Calculated properties

SnHfSiGeO7 (P1), -2.4% [001] uniaxial strain; r2SCAN; cell volume per atom: 13 Å³/atom
Zr2GeC (R3m); HSE06; cell volume per atom: 16 Å³/atom